monoclinic In₄(P₂S₆)₃ [P2₁/c]
functional: RPBE
remark: it relaxed far from the starting structure
computed min. direct gap: 1.41 eV